Simulation summary

We ran EAM (force field) on alpha-Zr (-1.5% biaxial strain parallel to (10$\bar{1}$0)) (remark: without LO-TO splitting) and found that its maximum zone-center phonon frequency (no LO-TO splitting) is 183 1/cm. We ran GGA-PBE on Ni$_5$S$_8$ (C2/m) and found that its N(E) within ~0.4 eV of E$_F$ is 0.580 states/eV per atom.